Simulation summary

| Compound | Symmetry | Case | Theory | Remark | Result |
|---|---|---|---|---|---|
| minium (lead tetroxide) | - | fluorine-for-oxygen substitution, site 8h at 0.09 0.63 0, in equilibrium with the phases into which the crystal would decompose | r²SCAN with HSE06 band edges | - | formation energy with Fermi level at valence band top (charge +1) -0.65 eV; formation energy with Fermi level at valence band top (charge -1) 2.83 eV |
| ordered CdSe0.2S0.8 | No. 160 | sulfur on the selenium site, in the growth that favours it most | r²SCAN+rVV10 with HSE06 band edges | - | formation energy with Fermi level in mid gap -0.08 eV |
| BaBiO2I | Cmcm | (130) surface, ending in BaBiO2I over BaBiO2I, from the bulk band edges | r²SCAN | - | electron affinity 1.89 eV |
| Li2DyZrF8 | I-4 | - | r²SCAN | - | volume 11.6 Å³/atom |
| Cd2OS (010) surface | No. 8 | Cd2OS termination above Cd2OS, from the bulk band edges | r²SCAN | - | ionization potential 5.97 eV |
| AgCuIn2S4 | I-42m | (103) surface, ending in half a plane of Ag over S, from the bulk band edges | r²SCAN | - | ionization potential 5.31 eV |
| PtOF2 | No. 29 | oxygen on the fluorine site, site 4a at 0.16 0.73 0.17 | r²SCAN+rVV10 with HSE06 band edges | further charges may be stable | emission width at 300 K (hole capture at charge -1) 0.25 eV |
| tetragonal Sr2CaWO6 | - | niobium-for-tungsten substitution | HSE06 | further charges may be stable; The perfect crystal gains by a distortion that a defect or a carrier set off in another calculation, so it is probably unstable at 0 K, and these numbers are for the undistorted form | transition level above valence band (+1/-1) 1.46 eV; transition level below conduction band (+1/-1) 3.07 eV |